First-principles data

HfZr2Pt4Ge4 [Immm, no. 71] / BEEF-vdW (remark: doubtful: it includes the strain energy of another functional's geometry) / formation energy: -0.68 eV per atom
CdCu2ZnO4 [Pmmm, no. 47] / LDA+U / average DOS within approximately ±0.2 eV of the Fermi level: 0.351 states/eV per atom
LaMnPdSb2 [P4/nmm, no. 129] / DFT (LDA) / average DOS within approximately ±0.2 eV of the Fermi level: 0.715 states/eV per atom / spin polarization around the Fermi energy: -41.73 % / largest single-site spin moment (m_max): 2.954 μ_B
Ti2In3 [P4/m, no. 83] / MACE-MPA-0 (machine-learned potential) / atomic volume: 19.9 Å^3/atom
Cs2NaYbCl6 [Fm-3m], -1.2% biaxial strain in the (001) plane / DFT (PBEsol) / average electron effective mass: 1.09 m₀
Y2Cu2S [P-6m2, no. 187] / PET-OMat-S (machine-learned potential) / atomic volume: 20.7 Å^3/atom
ZnHfO3 [I4/mcm, no. 140] / DFT (PBEsol) / atomic volume: 12.0 Å^3/atom
Y2TiCu6 [P6/mmm, no. 191] / DFT (PBEsol) / unit-cell edge length a: 7.290 Å / lattice constant c: 3.097 Å / D_calc: 7.071 g/cc / nearest-neighbor distance averaged over all atoms: 2.543 Å